First-principles data

Formula	Space group	System	Theory	Remark	Result
Ti2N	P42/mnm	Sb migration by the vacancy mechanism, on Ti's site, paired with a vacancy of Ti, rich limits set by the pure elements or spontaneous vacancies, ignoring other compounds	PBEsol on r²SCAN geometries	the same calculation in r2SCAN missed its lab check; may not be converged with the cell's size; diffusion in real samples may be far faster	activation energy of diffusion with equilibrium vacancies, Ti-rich 4.48 eV; activation energy of diffusion with equilibrium vacancies, N-rich 2.27 eV
reaction Ir(EtCp)(cod)* → Ir(cyclo[CCH2CH2CHCHCH2CH2CH])(EtCp)* + H* on Ir(111) precovered with 3.7 CO per nm²	-	1.61 nm² cell, cod: 1,5-cyclooctadiene	r²SCAN+rVV10//rev-vdW-DF2	the same calculation in rev-vdW-DF2 missed its lab check on clean surfaces' barriers; it binds differently on the clean surface	coverage-induced shift of the transition-state energy from its clean-surface value, both relative to the gas phase -0.07 eV